Simulation summary

orthorhombic CsRbAuP (space group Amm2, #38), Te incorporated on the P sublattice (6-fold site), 1 in 8; r²SCAN; unit-cell edge length a 6.566 Å; b lattice parameter 10.75 Å; cell length c 7.713 Å; doped-site bond distance d_avg, averaged over the 2 nearest neighbours 2.687 Å; change in average atomic volume 1.893 %
L1₁-ordered PtCu, Pb incorporated on the Cu sublattice, 1 in 16; r²SCAN; unit-cell edge length a 2.740 Å; cell length c 12.90 Å; doped-site bond distance d_avg, averaged over the 12 nearest neighbours 2.808 Å; change in average atomic volume 2.662 %
monoclinic MnSb4Se7 (space group C2/m, #12); GGA-PBEsol (remark: not the ground state); unit-cell edge length a 13.09 Å; b lattice parameter 3.980 Å; cell length c 12.07 Å
tetragonal Hf2Pd9Bi (space group P4/mmm, #123); r²SCAN; unit-cell edge length a 4.010 Å; cell length c 12.14 Å
trigonal Sn7Ge9 (space group P3m1, #156); r²SCAN; unit-cell edge length a 4.280 Å; cell length c 28.33 Å
rhombohedral Zn2VFe3O8 (space group R-3m, #166), N incorporated on the O sublattice (next to 3 Fe and 1 Zn), 1 in 16; GGA-PBEsol (remark: doubtful); unit-cell edge length a 5.807 Å; cell length c 14.29 Å; doped-site bond distance d_avg, averaged over the 4 nearest neighbours 1.874 Å; change in average atomic volume -4.924 %
monoclinic Ta5TiC5Si (space group Cm, #8); r²SCAN; unit-cell edge length a 10.43 Å; b lattice parameter 3.101 Å; cell length c 10.20 Å
monoclinic NbPt5Cu2 (space group C2/m, #12); r²SCAN; unit-cell edge length a 5.645 Å; b lattice parameter 5.645 Å; cell length c 7.849 Å